DFT results

We ran PBEsol on Al interstitial at the 60° 1/2⟨110⟩ dislocation in cubic Al (space group Fm-3m, No. 225) (b = 1/2⟨110⟩, line direction ⟨110⟩, slip plane (111), defect spacing of 8.5 Å along the line) and found that its distance from the dislocation core center to the most stable site is 1.7 Å and its percentage excess in Voronoi volume at its preferred site in the pristine core is 3.6 %.
We ran PBEsol on Al on W's site at the 1/2⟨111⟩ edge dislocation in W (space group Im-3m) (Burgers vector 1/2⟨111⟩, line along ⟨112⟩, glide plane (110), one defect per 7.7 Å of line) and found that its distance from the dislocation core center to the most stable site is 0.7 Å.